monoclinic ordered Sc0.25In0.25Al0.5N (P2/m) by mBJ (remark: doubtful) → harmonic average of the effective mass of holes over crystal directions 0.628 m0
tetragonal zirconium germanate (P4/nbm) by WC (remark: doubtful) → harmonic average of the effective mass of holes over crystal directions 2.496 m0
cubic In3BP4 (P-43m), at 2 GPa by PBEsol (remark: doubtful) → harmonic average of the effective mass of holes over crystal directions 0.454 m0
trigonal HfSi5C6 (P3m1) by SCAN → harmonic average of the effective mass of holes over crystal directions 0.739 m0
monoclinic ordered Mg0.5Cd0.5PbO2 (Pm) by r²SCAN (remark: doubtful) → harmonic average of the effective mass of holes over crystal directions 2.571 m0
hexagonal ordered Ge1.5Si1.5N4 (P-6), -0.75% biaxial strain in the (0001) plane by PBE (remark: doubtful) → harmonic average of the effective mass of holes over crystal directions 7.888 m0
monoclinic BeHgZn2Te4 (C2) by PBE+D3(BJ) → harmonic average of the effective mass of holes over crystal directions 0.220 m0
monoclinic ordered In0.25Ga0.25Al0.5N (Cm) by PBEsol → harmonic average of the effective mass of holes over crystal directions 0.563 m0
6H-SiC (P63mc), +3% biaxial strain in the (0001) plane by GLLB-SC → harmonic average of the effective mass of holes over crystal directions 0.515 m0; vs experimental value: unstrained SiC (6H, P63mc): hole mass 1 m_e
rhombohedral ordered Na0.6Li0.4F (R-3m), +4.5% uniaxial strain along [0001], other dimensions held by PBE → harmonic average of the effective mass of holes over crystal directions 2.721 m0
monoclinic TaNbO5 (P2/m), +1% biaxial strain in the (100) plane, other dimensions held by r²SCAN → harmonic average of the effective mass of holes over crystal directions 1.760 m0, strain energy per atom 2.957 meV atom⁻¹, average in-plane stress (σxx + σyy)/2 (tensile > 0) 4.274 GPa
MgZnSn2O6 (R3) by optB88-vdW+U (remark: doubtful) → harmonic average of the effective mass of holes over crystal directions 2.580 m0
monoclinic Se5Te (C2), +1.5% biaxial strain in the (010) plane by PBE+D3(BJ) (remark: doubtful: the gap is so narrow that the bands may be inverted) → harmonic average of the effective mass of holes over crystal directions 0.233 m0
orthorhombic Hf3N2O3 (Cmcm), -2.25% uniaxial strain along [100], other dimensions held by PBEsol → harmonic average of the effective mass of holes over crystal directions 0.844 m0, axial stress under uniaxial loading (tensile positive) -7.847 GPa
orthorhombic ordered Cd0.875Hg0.125Se0.75Te0.25 (Amm2) by PBE+D3 (remark: doubtful: the gap is so narrow that the bands may be inverted) → harmonic average of the effective mass of holes over crystal directions 0.077 m0
monoclinic GeSi2O6 (C2), +2.4% uniaxial strain along [001], other dimensions held by PBE (remark: doubtful) → harmonic average of the effective mass of holes over crystal directions 3.588 m0
tetragonal HfSn3O8 (P-42m), at 6 GPa by revPBE (remark: doubtful) → harmonic average of the effective mass of holes over crystal directions 1.445 m0
tetragonal Ba2Hf2N3H3 (P-4m2) by LDA → harmonic average of the effective mass of holes over crystal directions 0.676 m0
orthorhombic tantala (Cmmm), +4.5% biaxial strain in the (001) plane by PBE → harmonic average of the effective mass of holes over crystal directions 2.369 m0, strain energy per atom 84.48 meV atom⁻¹, average in-plane stress (σxx + σyy)/2 (tensile > 0) 19.23 GPa
GeHf2O6 (C2) by PBE (remark: doubtful) → harmonic average of the effective mass of holes over crystal directions 3.444 m0
beta-copper(I) chloride, -1.6% uniaxial strain along [1-100] by RPBE → harmonic average of the effective mass of holes over crystal directions 1.058 m0, strain energy per atom 0.581 meV atom⁻¹, axial stress under uniaxial loading (tensile positive) -0.461 GPa; vs experimental value: unstrained CuCl (F-43m): hole mass 2 m_e (from emission band temperature shift, exciton-electron collision emission)
InGaN2 (R-3m) by WC → harmonic average of the effective mass of holes over crystal directions 0.592 m0
tetragonal ordered Mg0.5Zn0.5F2 (I41/amd), at 5 GPa by PBE (remark: doubtful) → harmonic average of the effective mass of holes over crystal directions 2.437 m0
Ge3TiO8 (C2/m), on the lattice of Ge3SiO8 by r²SCAN → harmonic average of the effective mass of holes over crystal directions 1.359 m0